Calculated properties

TiWB₂ [Pmc2₁, No. 26], neutral Ti_{W} center, 32-atom host supercell by hybrid DFT (HSE06) → density of states within about 0.4 eV of the Fermi energy 0.178 states/eV per atom
Ba₂CaYTe₄ [P2/m, No. 10], neutral Vac_{Te} center (next to 3 Ba, 2 Ca and 1 Y), 32-atom host supercell by rMS-RPBEl → density of states within about 0.4 eV of the Fermi energy 0.365 states/eV per atom
Mg₆ZnIn₂ [P6̄2m, No. 189] by DFT (r2SCAN) → density of states within about 0.4 eV of the Fermi energy 0.368 states/eV per atom
HfTiMoPd [P4mm, No. 99] by LAK → density of states within about 0.4 eV of the Fermi energy 0.646 states/eV per atom
BaY₂S₃ [P3̄m1, No. 164], Br_{S} center (next to 3 Ba and 3 Y), with 16.7% bromine by optB88-vdW → density of states within about 0.4 eV of the Fermi energy 0.447 states/eV per atom
PtNi₃Si₂ [P4mm, No. 99] by HISS → density of states within about 0.4 eV of the Fermi energy 0.125 states/eV per atom
Ti₂SiMoC₄ [P3m1, No. 156], Ga_{Si} center (site 1 of 2), substitution level 1/6 by DFT (PBEsol) → density of states within about 0.4 eV of the Fermi energy 0.385 states/eV per atom
ZrTi₄Ir [C2/m, No. 12] by DFT (PBEsol) → density of states within about 0.4 eV of the Fermi energy 1.223 states/eV per atom
NiZnAs [F4̄3m, No. 216], Co_{Ni} center, substitution level 1/8 by DFT-LDA → density of states within about 0.4 eV of the Fermi energy 0.479 states/eV per atom
WMo2VSe8 [Pmm2], neutral Mo interstitial, 24-atom cell by DFT (r2SCAN) (remark: doubtful: the cells may differ in a second way, such as a distortion that only some of them made, so their differences needn't come from the stated change) → density of states within about 0.4 eV of the Fermi energy 0.209 states/eV per atom
HfV2H4 [I41/a], Ni substituting for V, 12.5% Ni by WC → density of states within about 0.4 eV of the Fermi energy 0.466 states/eV per atom
Sc₅SbTe₄ [I4/m, No. 87], Se_{Te} center, substitution level 1/12 by DFT (PBEsol) → density of states within about 0.4 eV of the Fermi energy 0.639 states/eV per atom
HfTi4C2N3 [R3m], neutral C vacancy (next to 6 Ti), 40-atom cell by HSEsol → density of states within about 0.4 eV of the Fermi energy 0.265 states/eV per atom
Pd₆SnTe₂ [P6̄2m, No. 189] by DFT (PBEsol) → density of states within about 0.4 eV of the Fermi energy 0.448 states/eV per atom
MgSc₂InN [P4/mmm, No. 123] by DFT-LDA → density of states within about 0.4 eV of the Fermi energy 0.290 states/eV per atom
Co₂NiAu₆Ga₆ [R3, No. 146] by HISS → density of states within about 0.4 eV of the Fermi energy 0.382 states/eV per atom
CaAu₈Al₄ [C2/m, No. 12] by MS1 → density of states within about 0.4 eV of the Fermi energy 0.302 states/eV per atom
Mo₂Al [P3̄m1, No. 164], neutral Vac_{Mo} center, 27-atom host supercell by DFT-LDA → density of states within about 0.4 eV of the Fermi energy 0.535 states/eV per atom
Pt₃NiAl₂ [C2/m, No. 12], Ag_{Pt} center (next to 6 Al, 2 Ni and 4 Pt), substitution level 1/18 by DFT (PBEsol) → density of states within about 0.4 eV of the Fermi energy 0.389 states/eV per atom
In₆AsSb₅ [P1̄, No. 2], Si_{Sb} center (site 3 of 3), substitution level 1/10 by DFT-LDA → density of states within about 0.4 eV of the Fermi energy 0.572 states/eV per atom
Y5Ir2Pb [Fmmm] by BEEF-vdW → density of states within about 0.4 eV of the Fermi energy 0.960 states/eV per atom
Co₃Ni [P6₃/mmc, No. 194], neutral Hᵢ center, 24-atom host supercell by vdW-DF2 → density of states within about 0.4 eV of the Fermi energy 0.894 states/eV per atom, spin polarisation near the Fermi level -54.19 %, M_tot per cell 31.86 μB, largest atomic spin magnetic moment 1.617 μB
Mg₂Ir₂Ga [P4/mbm, No. 127] by DFT (r2SCAN) → density of states within about 0.4 eV of the Fermi energy 0.204 states/eV per atom
SrPdGe₃ [I4mm, No. 107], neutral Xeᵢ center, 25-atom host supercell by HSE03 → density of states within about 0.4 eV of the Fermi energy 0.266 states/eV per atom